oxidation of the Si–H bond in the silicon cluster model SiH(SiH3)(OH)–H by aqueous H2O2, 3 more waters included explicitly, 1 mol dm⁻³ etchant, oxidation proceeds stepwise by DLPNO-CCSD(T)/CBS//B3LYP-D4 plus ωB97M-V/SMD solvation (remark: this method missed its lab check; the change with temperature is unreliable) → log10 of the Eyring rate per bond in s⁻¹ (80 °C, 1 mol/L of etchant) -7.1
SiH(SiH3)(OH)-H + HF (Si-H cleavage in water, Si cluster model), microsolvated by 3 extra waters, 1 mol/L etchant, associative route by LC-ωPBE-D3(BJ)/SMD//B3LYP-D4 (remark: this method missed its lab check; the change with temperature is unreliable) → log10 of the Eyring rate per bond in s⁻¹ (80 °C, 1 mol/L of etchant) 1.7
cleavage of the Si–O bond by H2O2 (O–O bond retained) in water for the SiF3-OSi(OH)3 cluster model of SiO2, microsolvated by 3 extra waters, 1 mol/L etchant, associative route by LC-ωPBE-D3(BJ)/SMD//B3LYP-D4 (remark: this method missed its lab check; the change with temperature is unreliable) → log10 of the Eyring rate per bond in s⁻¹ (80 °C, 1 mol/L of etchant) 2.2
HF2⁻-driven scission of the Si–P bond of Si(OH)3–PH2, a cluster model of P-doped silicon, in aqueous solution, microsolvated by 3 extra waters, 1 mol/L etchant, associative route by ωB97M-V/C-PCM//B3LYP-D4 (remark: this method missed its lab check; the change with temperature is unreliable) → log10 of the Eyring rate per bond in s⁻¹ (80 °C, 1 mol/L of etchant) 4.7
Ga–O bond cleavage in Ga(OH)F(H2O)-OGa(OH)2(H2O) (a cluster model of Ga2O3) by HF together with H3O⁺ in aqueous solution, route starting with metal binding of the new group, in 1 M pre-associated etchant with 3 extra explicit solvent waters by PBE0-D3(BJ)/SMD//B3LYP-D4 (remark: this method missed its lab check; the change with temperature is unreliable; the metal has fewer neighbors than in many solids, so may react far more easily than its film; the metal may hold too few waters; ωB97M-V's barriers on metals are below measured ones; forms with a further bridge, which can be much lower, were left out) → log10 of the Eyring rate per bond in s⁻¹ (80 °C, 1 mol/L of preassociated etchant) 8.2
the aqueous cleavage of the Ge-Si bond of Ge(OH)3-SiH3 (a cluster model of SiGe) by acid hydrolysis with H3O⁺, 3 further explicit waters, etchant at 1 mol/L, dissociative path by r²SCAN-D4/SMD//B3LYP-D4 (remark: this method missed its lab check; the change with temperature is unreliable; probably too high, as the hydronium must stay beside the bond; ωB97M-V's barriers for Ge and SiGe are far above those from measured etch rates) → log10 of the Eyring rate per bond in s⁻¹ (80 °C, 1 mol/L of etchant) -19.6, log10 of the Eyring rate per bond in s⁻¹ (160 °C, 1 mol/L of etchant) -15.5
aqueous cleavage of the Si-O bond of SiH2(SiH3)-OH (a cluster model of silicon) by F⁻, microsolvated by 3 extra waters, 1 mol/L etchant, associative route by ωB97M-V/C-PCM//B3LYP-D4 (remark: this method missed its lab check; the change with temperature is unreliable; rough, as its top isn't a saddle) → log10 of the Eyring rate per bond in s⁻¹ (80 °C, 1 mol/L of etchant) -2.3
wet-etch step in which aqueous F⁻ together with NH4⁺ breaks the Si-O bond of Si(OSiH3)2(OH)-OH (cluster model for SiO2), associative mechanism, 3 additional explicit waters, preformed etchant complex at 1 mol/L by ωB97M-V/C-PCM//B3LYP-D4 (remark: this method missed its lab check; the change with temperature is unreliable) → log10 of the Eyring rate per bond in s⁻¹ (80 °C, 1 mol/L of preassociated etchant) 2.5
Y–O bond cleavage in YF2(H2O)-OY(OH)2(H2O) (a cluster model of Y2O3) by HF2⁻ in aqueous solution, 3 additional explicit water molecules, 1 M etchant, pathway in which the metal first binds the incoming group by ωB97M-V/C-PCM//B3LYP-D4 (remark: this method missed its lab check; the change with temperature is unreliable; another path, with a much lower barrier, may be taken instead; the metal has fewer neighbors than in many solids, so may react far more easily than its film; the metal may hold too few waters; ωB97M-V's barriers on metals are below measured ones; forms with a further bridge, which can be much lower, were left out) → log10 of the Eyring rate per bond in s⁻¹ (80 °C, 1 mol/L of etchant) 8.4
In–N bond cleavage in InCl2(H2O)-NHIn(OH)2(H2O) (a cluster model of InN) by HF2⁻ in aqueous solution, 3 additional explicit water molecules, 1 M etchant, pathway in which the metal first binds the incoming group by LC-ωPBE-D3(BJ)/SMD//B3LYP-D4 (remark: this method missed its lab check; the change with temperature is unreliable; the metal has fewer neighbors than in many solids, so may react far more easily than its film; the metal may hold too few waters; ωB97M-V's barriers on metals are below measured ones; forms with a further bridge, which can be much lower, were left out) → log10 of the Eyring rate per bond in s⁻¹ (80 °C, 1 mol/L of etchant) 2.6
Si–O bond cleavage by aqueous H2PO4⁻ in the low-k organosilicate cluster model Si(CH3)2(OH)-OSi(OH)3, microsolvated by 3 extra waters, 1 mol/L etchant, associative route by PBE0-D3(BJ)/SMD//B3LYP-D4 (remark: this method missed its lab check; the change with temperature is unreliable; a lower path may exist) → log10 of the Eyring rate per bond in s⁻¹ (80 °C, 1 mol/L of etchant) -3.0, log10 of the Eyring rate per bond in s⁻¹ (160 °C, 1 mol/L of etchant) -1.2
the aqueous cleavage of the Si-O bond of Si(OH)F2-OSiH3 (a cluster model of SiO2) by OH⁻, 4 further explicit waters, etchant at 1 mol/L, associative path by LC-ωPBE-D3(BJ)/SMD//B3LYP-D4 (remark: this method missed its lab check; the change with temperature is unreliable) → log10 of the Eyring rate per bond in s⁻¹ (80 °C, 1 mol/L of etchant) 2.8
Si–Br bond-breaking reaction of Si(SiH3)3–Br, a cluster model for Si following halogen-based etching, with HF2⁻(aq), microsolvated by 2 extra waters, 1 mol/L etchant, associative route by PBE0-D3(BJ)/SMD//B3LYP-D4 (remark: this method missed its lab check; the change with temperature is unreliable; rough, as its top isn't a saddle) → log10 of the Eyring rate per bond in s⁻¹ (80 °C, 1 mol/L of etchant) 6.6
splitting of the SiF-Si bond by NH2O⁻ at a (111)-type corner atom of a water-solvated ten-atom silicon cage with dangling bonds saturated by hydrogen, microsolvated by 3 extra waters, 1 mol/L etchant, associative route by PBE0-D3(BJ)/SMD//B3LYP-D4 (remark: this method missed its lab check; the change with temperature is unreliable) → log10 of the Eyring rate per bond in s⁻¹ (80 °C, 1 mol/L of etchant) 4.4
Si nitride Si-N scission by HF (Si(OH)3-NH2 cluster, aqueous phase), microsolvated by 6 extra waters, 1 mol/L etchant, associative route by PBE0-D3(BJ)/SMD//B3LYP-D4 (remark: this method missed its lab check; the change with temperature is unreliable; ωB97M-V's Si-N barriers are far below those from measured etch rates) → log10 of the Eyring rate per bond in s⁻¹ (80 °C, 1 mol/L of etchant) 7.4
oxidation of the Ge–Si bond in GeH(SiH3)2-SiH3 (a cluster model of SiGe) by aqueous H2O2 in the presence of HF, stepwise oxidation by 1 molar preassociated etchant with 3 added explicit waters by r²SCAN-D4/SMD//B3LYP-D4 (remark: this method missed its lab check; the change with temperature is unreliable; ωB97M-V's barriers for Ge and SiGe are far above those from measured etch rates) → log10 of the Eyring rate per bond in s⁻¹ (80 °C, 1 mol/L of preassociated etchant) -3.6